Simulation summary

HSE06 on r²SCAN+rVV10 geometries run on perovskite CaTiO3 with 2 La for Ca and 2 Ga for Ti in 8 formula units, one quasi-random cell, stress-free (remark: not checked against measurements; the perovskite cell's tilts and polarity may come from its cation order) finished: relative energy ΔE referenced to 0.75 perovskite CaTiO3 and 0.25 perovskite LaGaO3 = 17.7 meV per formula unit